First-principles data

Compound & Space group & Functional & Remark & Lattice contribution to the linear electro-optic coefficient r$_{32}$ [pm/V] & Lattice contribution to the linear electro-optic coefficient r$_{22}$ [pm/V] & Lattice contribution to the linear electro-optic coefficient r$_{43}$ [pm/V] & Lattice contribution to the linear electro-optic coefficient r$_{61}$ [pm/V] & Lattice contribution to the linear electro-optic coefficient r$_{41}$ [pm/V] & Lattice contribution to the linear electro-optic coefficient r$_{52}$ [pm/V] \\
\hline
Zn2(SeO4)(TeO3) & P21 & r²SCAN & signs depend on the cell's orientation & 3.28 & -3.46 & 1.22 & -1.05 & 0.88 & 0.90 \\